First-principles data

[r²SCAN+U] lithium nickel oxide (LiNi3O4) [C2/m, #12]: net magnetization = 0.1 μ_B/atom